First-principles data

Ti5NbAl2C4 [P3m1], neutral Nb vacancy, 48-atom cell, from the pure elements / r²SCAN+SOC (remark: doubtful: it includes the strain energy of another functional's geometry) / formation energy: 4.86 eV
SrPtCuAl5 [Imm2, #44], neutral Al-on-Pt antisite defect, vs. pure elements, 32 atoms/cell / DFT (PBEsol) / formation energy: 2.92 eV